Simulation summary

Formula  Space group  System  Theory  Remark  Result
protolytic elimination of CH₄ from Sn(CH₃)Cl₃ + HCl to form SnCl₄ in the gas phase  -  -  transition-state theory with Eckart tunneling on PBE0-D3(BJ)//ωB97X-D3(BJ)  the same calculation in ωB97M-V missed its lab check on rates  log10 of the bimolecular rate constant in cm³/(molecule·s) at 100 °C (high-pressure limit) -31.8; log10 of the bimolecular rate constant in cm³/(molecule·s) at 200 °C (high-pressure limit) -28.0; log10 of the bimolecular rate constant in cm³/(molecule·s) at 300 °C (high-pressure limit) -25.5; log10 of the bimolecular rate constant in cm³/(molecule·s) at 400 °C (high-pressure limit) -23.6
amorphous SiO₂/amorphous InGaZnO₄ heterostructure  -  O atom (bonded to 1 Ga at 1.89 Å, 1 W at 1.90 Å and 1 In at 2.22 Å; bonded to the added W; 6.3 Å into the amorphous InGaZnO4 from the other interface) at W on Ga's site with added H (charge +3; spin moment 1 μB; 6.8 Å into the amorphous InGaZnO4 from the interface) in a stack  r2SCAN ΔSCF on HSE06 geometries  atoms' shifts narrowly missed their lab check; one small model of the interface; the mean of any spin-split line; includes a wider rearrangement of the stack; an unsure alignment  O 1s chemical shift from the average binding energy in the bulk-like region of the amorphous InGaZnO₄ in the absence of the defect 1.42 eV
Si₃H₈* → SiH₃SiH₂SiH₂* + H* step on a NiSi(111) slab with Ni/Si termination and 0.6 iPr-dad per nm² already adsorbed  -  1.54 nm² cell, iPr-dad: 1,4-diisopropyl-1,4-diazabutadiene  harmonic transition-state theory on optB88-vdW//rev-vdW-DF2  the same calculation in rev-vdW-DF2 missed its lab check on clean surfaces' barriers; getting through the layer probably has a higher barrier; no saddle, as the path falls straight to the products  log10 of the reverse reaction rate per site in s⁻¹ at unit coverages and 300 °C 2.3; log₁₀ of the reaction probability per gas-surface collision at 300 °C, without blocking by the layer 0.0
ordered In₀.₇₅Al₀.₂₅As  P-43m, cubic  platinum substitutional on indium (Pt_In), ordered compound, μi set to the pure elements  r2SCAN+rVV10 with HSE06 band edges  not checked against measurements  defect formation energy at mid-gap 1.87 eV; equilibrium charge state for a mid-gap Fermi level 0.00 e
ZrS₂  P-3m1, trigonal  1T polytype, uniaxial tension along [0001], all other stress components relaxed  optB88-vdW  -  σ_true at 15% tensile strain 1.64 GPa; σ_true at 17.5% tensile strain 1.58 GPa
ordered Hf₀.₅Zr₀.₅O₂  Pc, monoclinic  yttrium–vacancy complex (Y_Zr–V_O), 1Hf+2Zr-coordinated O site (mean 2.11 Å), net spin polarization 0 μB in the +1 charge state and 1 μB in the 0 charge state  HSE06 + one-dimensional multiphonon theory  from an extrapolated curve; other routes probably dominate; such values missed their lab check badly, and real capture can be far faster  direct multiphonon-emission cross section for conduction-band electron capture at 300 K, q = +1 6.9e-15 cm²; direct multiphonon-emission cross section for conduction-band electron capture at 150 K, q = +1 8.1e-15 cm²; direct multiphonon-emission cross section for conduction-band electron capture at 450 K, q = +1 6.6e-15 cm²; nonradiative electron capture coefficient at 300 K, direct multiphonon emission, for a center initially in charge state +1 6e-08 cm³/s; local Arrhenius activation energy of the electron-capture cross-section σn at about 300 K, trap charge +1 before capture 0.00 eV
corundum (Al₂O₃)  -  interstitial rhodium (Rhᵢ), charge +1, spin 1, about S6 symmetry, nucleus: Al with 6 O at 1.83 to 1.98 Å, 3.7 Å from the atom with the most spin, mean of 6 alike  HSE  the isotropic part lacks core polarization  smallest-magnitude principal value of the ²⁷Al hyperfine tensor 2.40 MHz; aluminum-27 A-tensor principal value ranked second by magnitude 2.65 MHz; largest-magnitude principal value of the ²⁷Al hyperfine tensor 4.20 MHz
amorphous In-Ga-Zn oxide (In:Ga:Zn = 1:3:2)  -  O atom (neighbours Ga at 1.85 Å (which has 4 O), Zn at 1.99 Å (4 O), In at 2.10 Å (5 O); 2.66 Å from the defect) at an O vacancy (charge 0; the missing O was bonded to 1 In, 1 Ga and 2 Zn; nearest metals Ga at 1.5 Å, Zn at 1.5 Å, Zn at 2.3 Å, In at 2.7 Å and Ga at 3.4 Å), 1 eV broadening, energy scale calibrated to ZnO's measured peak  r2SCAN with half a core hole  such values missed their lab check; a learned potential made the glass  O K-edge absorption threshold (taken at a cross-section of 0.25 Mb) 531.98 eV; center of gravity of the O K-edge absorption from 528 to 548 eV 538.81 eV; O K-edge XANES peak energy (peak 1 of 3) 534.2 eV; O K-edge photoabsorption peak location (no. 2 of 3) 536.7 eV; O K-edge absorption peak energy (3rd of 3 peaks) 538.4 eV
α-quartz SiO₂(0001) with a geminal silanol density of 9.7 nm⁻²  -  S atom (bonded to O of the surface; accepting an H bond from O) of adsorbed atomic S, 0.70 nm⁻² coverage  HSE06 ΔSCF on r2SCAN+rVV10 geometries  its lab check passed, but had no case like this; at best metastable, as a reacted form is lower  binding energy Eb of the sulfur 2p3/2 level with respect to the vacuum level of the surface without adsorbates (calibrated to one measured line) 168.14 eV
Ga dangling bond with three N back-bonds plus an added O atom near the interface between Si₃N₄ and the polar faces of GaN  -  0.6 Å from the Si₃N₄/Ga-face GaN(0001) interface (interface 1), on the GaN side  HISS  one site in one model; shallow levels aren't counted; a lower structure may be missing; the passivant also bonds to other atoms  charge state with the lowest formation energy at every Fermi level in the GaN gap -1 e
gaseous NbF5(SMe2)  -  name: (dimethyl sulfide)pentafluoroniobium  ωB97M-V//ωB97X-D3(BJ)  -  energy change of the cation on relaxation from the neutral geometry (cation consists of weakly bound fragments) -1.24 eV; energy of the optimised anion relative to the vertically formed anion -0.76 eV
Ti-site Ga in amorphous Ti₃₈B₂₅N₃₇  -  averaged over sites  PBEsol on r2SCAN geometries  not checked against measurements; a learned potential made the glass  site-substitution energy against elemental bulk Ga and Ti 3.35 eV
surface-hydroxylated m-HfO₂(-111) (2.3 OH_t and 2.3 OH_br per nm²)  -  intact adsorbed SOCl2, 0.76 nm⁻² coverage  r2SCAN on r2SCAN+rVV10 geometries  partly dissociated, with a bond stretched by over 18%; at best metastable, as a reacted form is lower  ΔVL on adsorption with respect to the adsorbate-free substrate 0.56 eV
Ge (Fd-3m) with O on 1.56% of the Ge sites (6.8×10²⁰ cm⁻³)  -  periodic array of neutral dopants, at the undoped r2SCAN lattice, site symmetry mm2, no spin-orbit coupling, conduction band edge taken at L  r²SCAN  not checked against measurements; another form is close in energy, and other methods may prefer it; its carriers are neither clearly free nor bound  Γ-valley offset from the conduction band edge in the undoped material -0.061 eV; Γ-valley energy relative to the conduction band edge (doped minus undoped) 0.001 eV; energy above the CBM of the electron valley 0.81 of the way from the zone center to X, without doping 0.346 eV
bilayer of GaSe-type Ga2SSe (S-Ga-Ga-Se from the bottom) on ZrS2 sliding from AbC AbbA to AbC BccB stacking  -  bottom-up stacking notation, uppercase anions, strained into a commensurate 1×1 cell  rev-vdW-DF2  not checked against measurements  lattice parameter a 3.676 Å; change in the electrostatic potential discontinuity, top-side minus bottom-side vacuum -8.4 mV; out-of-plane 2D switchable polarisation (magnitude of ΔPz/2) 0.037 pC/m
H transfer to the surface (Si₃H₈* → SiH₃SiH₂SiH₂* + H*) on the Si-terminated NbSi₂(10-12) slab with a preadsorbed Cl layer of 9.1 atoms nm⁻²  -  cell cross-section 1.53 nm^2  optB88-vdW//rev-vdW-DF2  the same calculation in rev-vdW-DF2 missed its lab check on clean surfaces' barriers; the layer has a lower arrangement that the search missed; the surface itself rearranges; the layer rearranges into a higher form than its reference, and a lower one may exist; the search may have missed a lower arrangement of the layer; may include a further rebuilding of the surface; the barrier may be far too high, as the top wasn't joined to the reactant; getting through the layer probably has a higher barrier; no saddle, as the path falls straight to the products; further bonds break past the saddle  highest energy on the proposed pathway, relative to the vapor-phase reactant 0.35 eV